Computed values

Formula	Symmetry	Case	Method	Remark	Result
Si2ON2	Cmc21	B on Si's site, in the growth that favours it most, with chemical potentials relative to the elements of -1.72 eV for B and -1.69 eV for Si	r²SCAN with HSE06 band edges + a polaron self-interaction correction	not checked against measurements	charge-state 0 formation energy (EF at the VB maximum) 3.20 eV
Cu2O(100) with a bridging OH density of 5.6 nm⁻², as a model of the native oxide on Cu	-	reaction O-H* + MoCl5 → O-MoCl4* + HCl at a full inhibitor layer of butylphosphonic acid (bound by BuPO3H2 + OH* → PC4H10O3* + H2O; 5.6 per nm²), less one molecule per cell,, in-plane cell area 1.43 nm², pressure of the gas 10 Pa	transition-state theory on r²SCAN+rVV10	not checked against measurements; a higher saddle may lie on the way; a surface atom is drawn up, over an unknown barrier; an unconfirmed saddle; the reference layer relaxed to a lower form; with estimated vibrations	log10 of the reaction probability at 400 °C -8.2
molybdenum silicide MoSi2	I4/mmm	vacancy-assisted Au migration, substitutional on the Si site, paired with V_Si	r2SCAN	-	Bader charge of Au in the lowest-energy configuration -0.87 e; magnetic moment of the gold atom in the minimum-energy configuration 0.0 μ_B; relaxation volume Ω_rel of the lowest-energy state 5.2 Å³; minimum Au-Si distance in the ground state 2.50 Å; minimum Au-Mo distance in the ground state 2.65 Å
β-Si3N4	P6_3/m	S substitutional on N (S_N), site: N 2c (3-fold axis), charge state: +1, 1E20 defects/cc, w/o free-carrier scattering, directional avg.	PBEsol (partly with r²SCAN force constants) + T-matrix and Boltzmann transport	the same calculation in r2SCAN missed its lab check on dopants that give free carriers; the defect's scattering is probably a little low; this method makes the pure crystal's conductivity far too high	κL (300 K, boundary MFP 20 nm) 18.4 W m-1 K-1; κL (300 K, boundary MFP 100 nm) 37.7 W m-1 K-1; κL (300 K, boundary MFP 1000 nm) 68.6 W m-1 K-1
gaseous SiMe(NMe2)2	-	name: bis(dimethylamido)(methyl)silicon	binary-encounter-Bethe (BEB) theory on Hartree-Fock orbitals with an ωB97M-V threshold	not checked against measurements	Maxwellian electron-impact ionization rate coefficient at Te = 2 eV 1.2e-15 m³/s; Maxwellian electron-impact ionization rate coefficient at Te = 3 eV 6.1e-15 m³/s; Maxwellian electron-impact ionization rate coefficient at Te = 5 eV 3.2e-14 m³/s; Maxwellian electron-impact ionization rate coefficient at Te = 10 eV 1.5e-13 m³/s
gas-phase cleavage of the parent ion TeBr3⁺ into the fragment ion TeBr2⁺ and atomic Br	-	-	ωB97M-V//ωB97X-D3(BJ)	not checked against measurements	dissociation energy (T = 0 K) 1.97 eV
hydroxylated α-Al2O3(0001) with a bridging OH density of 15.3 nm⁻²	-	band of the O-H stretch of hydrogen-bonded OH bonded to two Al (the 4th highest in wavenumber of 4 such; one mode per cell) at the reacting site before the step O-H* + O-MoF5* → (O)2MoF4* + HF (earlier: MoF6 binds at O-H and loses F as HF), supercell cross-section 1.4 nm²	r²SCAN+rVV10	not checked against measurements	out-of-plane IR intensity per cell 0.2 km/mol
cleavage of hydrogen from surface-bound CH2NH2, with CH2NH and H both staying adsorbed, on tetragonal WSi2(112) terminated by silicon	-	-	rev-vdW-DF2	not checked against measurements	reaction energy relative to isolated adsorbed species, without coadsorbate interactions -0.30 eV
zinc indium gallium oxide ZnInGaO4	R3m	H substitutional on O (H_O), ordered structure, O site coordinated by 1 Ga and 3 Zn, +1 charge state, electron-phonon scattering neglected, defect concentration 1×10²⁰ cm⁻³, directionally averaged	HSE06 (partly with r²SCAN force constants) + T-matrix and Boltzmann transport	the same calculation in r2SCAN missed its lab check on dopants that give free carriers; the defect's scattering is probably a little low; the real, disordered material conducts heat much less well	phonon thermal conductivity at 300 K with defect-induced force-constant changes but no mass difference 20.7 W m-1 K-1
gas-phase EI fragmentation SiH3(OCH2CF3) + e⁻ → [OCH2CF3]⁺ (rearrangement ion) + SiH3 + 2e⁻	-	-	r²SCAN-D4//ωB97X-D3(BJ)	not checked against measurements	0 K thermochemical limit for the reaction 12.35 eV
Ru	P6_3/mmc	free-standing 0.94 nm diameter [2-1-10] nanowire, 14 atoms per period	RPBE on rescaled r²SCAN geometries	this method missed its lab check on elements' work functions	work function 4.45 eV
pair of neutral Ge and Re atoms in vacuum	-	different orbitals for different spins, lowest state found	scalar-relativistic MP2	less sure, as one determinant describes the pair poorly; unlike r2SCAN's	Nα − Nβ at R = 1.3 Å 1